1. Rb3TlBe2F8 (P-3m1, no. 164): r2SCAN0 computed minimum direct band gap 7.23 eV, density 4.23 g cm⁻³, decomposition energy ΔE_d (compound minus competing phases) 45 meV atom⁻¹
2. SmAsO4 (I41/a): HSE06 (remark: 4f levels left out) computed minimum direct band gap 6.17 eV, computed band-gap energy (incl. SOC) 6.15 eV
3. cubic K2TeCl6: HSE06 computed minimum direct band gap 3.42 eV
4. SnSb2Te4 (R-3m, no. 166): HSE06+D3 computed minimum direct band gap 0.22 eV, computed band-gap energy (incl. SOC) 0.18 eV, density 6.81 g cm⁻³, decomposition energy ΔE_d (compound minus competing phases) 0 meV atom⁻¹ [expt.: density = 6.493 g/cm³ (trigonal, calculated from lattice parameters)]